Simulation summary

compound & symmetry & case & method & remark & DOS near E$_{F}$ (about ±0.4 eV) [states/eV per atom] \\
\hline
Ge$_{4}$C & P$\bar{1}$, no. 2 & Bi substitutional on Ge (site 1 of 4), 1 in every 24 substituted & LDA & - & 0.120 \\
Co-Al compound Co$_{2}$Al$_{5}$ & P6$_{3}$/mmc, no. 194 & - & HSEsol & doubtful: the average over energy may be far from the value at the Fermi level itself, and can even change the other way & 0.140 \\